With optB88-vdW//rev-vdW-DF2, we obtain for MoO2I2 adsorbed on the Mo(110) surface precovered with 10.7 × 10^14 CO/cm² (slab cell with a surface area of 1.12 nm²) (remark: the same calculation in rev-vdW-DF2 missed its lab check on clean surfaces; the layer rearranges into a higher form than its reference, and a lower one may exist; it may split as it lands) an adsorption energy penalty vs. the clean surface (positive = weaker binding) of 4.76 eV.